Calculated properties

compound & case & functional & remark & mh* (harmonic average over directions) [m_0] \\
\hline
calcium oxide (CaO) & under 12 GPa & r2SCAN & doubtful: the cell isn't fully relaxed & 0.836 \\